First-principles data

Q: What does DFT (r2SCAN) give for orthorhombic NiTaGe (Imm2)?
A: The E_form is -0.38 eV/atom.

Task: estimate the TASK result for TeBr3 (Cm).
Answer: theoretical band-gap energy 2.80 eV